Computed values

| Formula | Theory | Remark | Result |
|---|---|---|---|
| InxAl1−xN (x = 0.25)/AlxGa1−xN (x = 0.3125) heterojunction, pseudomorphic on In0.0625Ga0.9375N(0001) | HSE06 with spin–orbit coupling | this method failed a lab check: barrier for holes | ΔE_v (In0.25Al0.75N relative to Al0.3125Ga0.6875N) -0.124 eV |
| AlxGa1−xN (x = 0.5)/InxGa1−xN (x = 0.1875) heterojunction, pseudomorphic on GaN(0001) | HSE06 with spin–orbit coupling | this method failed a lab check: barrier for holes | ΔE_v (Al0.5Ga0.5N relative to In0.1875Ga0.8125N) -0.522 eV |
| InxGa1−xN (x = 0.1875)/InxAl1−xN (x = 0.1875) heterojunction, pseudomorphic on GaN(0001) | HSE06 with spin–orbit coupling | this method failed a lab check: barrier for holes | ΔE_v (In0.1875Ga0.8125N relative to In0.1875Al0.8125N) 0.560 eV |
| InxAl1−xN (x = 0.1875)/InxGa1−xN (x = 0.0625) heterojunction, pseudomorphic on ZnO(0001) | HSE06 with spin–orbit coupling | this method failed a lab check: barrier for holes | ΔE_v (In0.1875Al0.8125N relative to In0.0625Ga0.9375N) -0.369 eV |
| LaAlxLu1−xO3 (x = 0.75)/KNbO3 heterojunction, pseudomorphic on SrTiO3(001) | a dielectric-dependent hybrid with spin–orbit coupling | the hole barrier from the first layer into the second missed its lab check | ΔE_v (LaAl0.75Lu0.25O3 relative to KNbO3) 0.097 eV |
| AlxGa1−xN (x = 0.6875)/InxAl1−xN (x = 0.1875) heterojunction, pseudomorphic on Al0.6875Ga0.3125N(10−10) | HSE06 with spin–orbit coupling | this method failed a lab check: barrier for holes | ΔE_v (Al0.6875Ga0.3125N relative to In0.1875Al0.8125N) -0.147 eV |
| In0.375Ga0.625As0.5Sb0.5/In0.375Ga0.625Sb on GaSb(110) | HSE06 with spin–orbit coupling | - | ΔE_v (In0.375Ga0.625As0.5Sb0.5 relative to In0.375Ga0.625Sb) -0.363 eV; theoretical E_g(In0.375Ga0.625Sb) 0.378 eV |
| MgS1−xSex (x = 0.375)/CdS1−xSex (x = 0.0625) heterojunction, pseudomorphic on InP(110) | HSE06 with spin–orbit coupling | the hole barrier from the first layer into the second missed its lab check | ΔE_v (MgS0.625Se0.375 relative to CdS0.9375Se0.0625) -0.409 eV |